First-principles data

NaBeP in No. 194 | r2SCAN | average ε_∞ 6.527 | mean long-wavelength refractive index 2.555
CdZn2Te3 in No. 36 | revM11 | calculated lowest direct bandgap 6.244 eV
SrPt2Cu3 in No. 191, at the lattice parameters of SrPt2Au3 | PBEsol | frequency of the lowest Γ-point optical mode (negative values denote imaginary frequencies) 36.59 1/cm
In2AlAs3 in Imm2 | HSE06 | calculated lowest direct bandgap 1.098 eV
Ti6SiSn2 in No. 189 | HSE06 | formation energy from the elements -0.53 eV atom⁻¹
Rb2K2BeP2 in No. 166 | TM | formation energy from the elements -0.35 eV atom⁻¹
ordered Mg0.5Zn0.5InF3 in No. 225 | PBEsol (remark: without LO-TO splitting) | ω_max(Γ) 461 1/cm
Y2C3N6 in No. 12, biaxially strained by -3% in the (001) plane | PET-OMAD-S (machine-learned potential) | frequency of the lowest Γ-point optical mode (negative values denote imaginary frequencies) 112.4 1/cm
TaW2 in No. 227 | LDA | mean density of states in a window of roughly ±0.2 eV centred on E_F 0.969 states/eV per atom
BaCaAg2As2 in P-3m1 | PET-MAD-S 1.6 (machine-learned potential) | polycrystalline shear modulus in the Voigt-Reuss-Hill approximation 30.71 GPa | Young's modulus (Voigt–Reuss–Hill average) 77.44 GPa | single-crystal elastic constant C11 119.1 GPa | single-crystal elastic constant C12 43.06 GPa | single-crystal elastic constant C13 29.19 GPa | single-crystal elastic constant C33 67.78 GPa
Bi4Te3 in No. 166 | HSE06+D3(BJ) | calculated E_g 0.00 eV
Mg3BN3 in No. 176 | TASK | orientationally averaged effective hole mass (harmonic average) 1.870 m0
YAl3O6 in No. 146, +1.5% axial strain in the [0001] direction | HISS | calculated lowest direct bandgap 8.244 eV | ΔE vs. the undeformed cell 1.974 meV atom⁻¹ | axial stress under uniaxial loading (tensile positive) 4.527 GPa
DyNi4Sn in No. 65 | PET-OMat-S (machine-learned potential) | polycrystalline shear modulus in the Voigt-Reuss-Hill approximation 60.94 GPa | Young's modulus (Voigt–Reuss–Hill average) 158.8 GPa | Poisson's ratio (Voigt–Reuss–Hill average) 0.302 | polycrystalline P-wave velocity 4.785 km s⁻¹ | polycrystalline transverse sound velocity 2.546 km s⁻¹ | Debye temperature from elastic constants 342.0 K
In2GaPSb2 in No. 156 | PBEsol (remark: without LO-TO splitting) | ω_max(Γ) 299 1/cm
Y2SiMoO8 in No. 82 | LDA (remark: doubtful) | orientationally averaged effective hole mass (harmonic average) 3.998 m0
YPt5As in P4/mmm | AM05 | mean density of states in a window of roughly ±0.2 eV centred on E_F 0.278 states/eV per atom
YPdAl5 in No. 123, at the lattice parameters of YNiAl5 | PBEsol | resistivity ρ at 300 K 9.6 μΩ·cm
Co2Ni3Ru3 in No. 71 | PBEsol | bulk modulus K 268 GPa
Sr2AlVO6 in Fm-3m | PBEsol (remark: without LO-TO splitting) | ω_max(Γ) 808 1/cm
TiCr2 in Fd-3m, +1% uniaxial strain along [111] | PBEsol (remark: without LO-TO splitting) | ω_max(Γ) 422 1/cm
Cu2HgSiSe2Te2 in No. 42 | PBEsol | Debye temperature from elastic constants 216.1 K
Cd2PbO4 in C2/m | HSE06 | calculated lowest direct bandgap 1.318 eV
HfSn3S7Se in R3m | LDA (remark: doubtful: it includes the strain energy of another functional's geometry) | formation energy from the elements -0.78 eV atom⁻¹
KLiTe in P-6m2, on the lattice of KLiSe | HSE06+BSE | 589 nm refractive index with excitonic contributions included 2.410
ZrMo3Ge2 in I4mm | r2SCAN+SOC (remark: doubtful: it includes the strain energy of another functional's geometry) | formation energy from the elements -0.23 eV atom⁻¹
ZrSiC2 in No. 8 | r2SCAN-L (remark: doubtful) | orientationally averaged effective hole mass (harmonic average) 0.849 m0
CaSb2SnO6 in No. 146, applied [1-100]–[0001] shear of +0.75% | r2SCAN | static k value 7.8
Ag2ZnGeSe2Te2 in No. 5 | SevenNet-0 (machine-learned potential) | cell volume per atom 28.6 Å³ per atom
Cd3ZnSeTe3 in R3m | r2SCAN | effective mass of electrons 0.10 m0
LiTiPdIn in F-43m | PBEsol (remark: doubtful) | average ε_∞ 24.82 | mean long-wavelength refractive index 4.981
Zr3N2 in R-3m, at 1.5 GPa | r2SCAN | volumetric strain -0.773 %